HSE03 run on TlAsTe₂(11-20) (space group R3m), 4.2-Å-thick slab finished: electron affinity = 3.64 eV
DFT-PBEsol run on ZnCd₄Mg₂Se₇ (space group R3m), neutral magnesium vacancy (site 2 of 2), 42-atom supercell (remark: doubtful: the moment doesn't fit the electron count, so bands are partly filled on this k-mesh) finished: net spin magnetic moment per cell = 1.127 μ_B, largest on-site spin moment = 0.158 μ_B
DFT (r2SCAN) run on NiAs-type TiSe, titanium-site tin, 1 out of 18 finished: density of electronic states g(E) within roughly 0.4 eV on either side of the Fermi level = 0.724 states/eV per atom
DFT (LDA) run on SnPb₂STe₂(11-20) (space group P3m1), 11.0-Å-thick slab finished: theoretical energy gap = 0.66 eV
r2SCAN+SOC run on Ti4Mo3 (space group C2/m) finished: density of electronic states g(E) within roughly 0.2 eV on either side of the Fermi level = 1.223 states/eV per atom
HISS+SOC run on PbSrSe₂(110) (space group P4/mmm), 12.3-Å-thick slab finished: electron affinity = 3.43 eV
rMS-RPBEl run on Al₂Cu₄TiSc (space group P4/mmm) finished: density of electronic states g(E) within roughly 0.4 eV on either side of the Fermi level = 0.309 states/eV per atom
SOGGA run on InNi₄Zr (space group F-43m), nickel-site palladium, 1 out of 16 finished: density of electronic states g(E) within roughly 0.4 eV on either side of the Fermi level = 0.821 states/eV per atom
RPA@PBEsol run on V₃S₄ (space group C2/m) (remark: doubtful: it includes the strain energy of another functional's geometry) finished: E_form = -1.20 eV per atom
DFT-PBEsol run on InAg₄Au (space group P3m1) finished: density of electronic states g(E) within roughly 0.2 eV on either side of the Fermi level = 0.267 states/eV per atom
DFT (r2SCAN) run on Hg2SeTe (space group Pmn21), (100) surface, 13.4 Å film finished: E_vac − E_VBM = 5.24 eV
HISS run on Ni₃Ir(110) (space group P4/mmm), 5.5-Å-thick slab (remark: doubtful: it includes the strain energy of another functional's geometry) finished: surface energy γ = 1.40 J m-2
DFT (r2SCAN) run on Sn₂Ni₃CuAu (space group P1) finished: density of electronic states g(E) within roughly 0.4 eV on either side of the Fermi level = 0.634 states/eV per atom
vdW-DF3-opt1 run on Zr₂Te (space group C2/m) finished: density of electronic states g(E) within roughly 0.4 eV on either side of the Fermi level = 0.851 states/eV per atom
hybrid DFT (HSE06) run on Zn₃CdS₃Te(010) (space group Cm), 9.9-Å-thick slab finished: theoretical minimum direct band gap = 2.671 eV
MACE-MPA-0 (machine-learned potential) run on FeGa3 (space group P42/mnm), Zr substituting for Ga (2-fold site), 1 in 24 finished: substitution energy = 0.12 eV
DFT (r2SCAN) run on CaVF4 (space group I41md), Br substituting for F (next to 1 Ca and 2 V), 1 in 16 finished: net spin magnetic moment per cell = 12 μ_B, largest on-site spin moment = 2.448 μ_B
r2SCAN+rVV10 run on FeTa₅(110) (space group P4/mmm), 9.0-Å-thick slab finished: density of electronic states g(E) within roughly 0.2 eV on either side of the Fermi level = 0.938 states/eV per atom, spin polarization around the Fermi energy = -4.13 %, largest on-site spin moment = 2.159 μ_B
MACE-MPA-0 (machine-learned potential) run on Hf2PdAu3 (space group P4mm) finished: E_form = -0.68 eV per atom
HSEsol run on Ca3Cu2Zn2Sb4 (space group P-3m1), Cd substituting for Zn, 1 in 6 (remark: doubtful: the average over energy may be far from the value at the Fermi level itself, and can even change the other way) finished: density of electronic states g(E) within roughly 0.4 eV on either side of the Fermi level = 0.028 states/eV per atom
r2SCAN+SOC run on SrPt2Cd4 (space group P42/mnm), neutral Sr vacancy, 28-atom cell, from the pure elements (remark: doubtful: it includes the strain energy of another functional's geometry) finished: E_form = 3.73 eV
BEEF-vdW run on VCr5Mo (space group P21/m) finished: cell volume per atom = 12.5 Å³/atom
DFT (LDA) run on Cu₇Ni₂(10-10) (space group P-31m), 15.0-Å-thick slab finished: workfunction = 4.74 eV
DFT-PBEsol run on TaInO₄ (space group C2/m), tantalum-site tungsten, 1 out of 6 finished: net spin magnetic moment per cell = 1 μ_B